DFT results

## Cu₂O(111) (clean surface), Si atom (in ClH2Si; bonded to 2 H and Cl, and to O of the surface) of reacted SiH2Cl2 (split into ClH2Si (on Cu and O) and Cl (on Cu)), coverage 0.81 per nm²
r2SCAN ΔSCF on r2SCAN+rVV10 geometries results
remark: not checked against measurements; another termination may be more stable; the surface is metastable, as it has a lower form; includes a rearrangement of the slab; other products may be lower
initial-state part of the Si 2p3/2 shift (relative to Si bonded to 2 H and 2 Cl in gaseous SiH2Cl2): 0.45 eV